1. CoInSn [F-43m, no. 216]: PET-OMat-S (machine-learned potential) compression modulus 88 GPa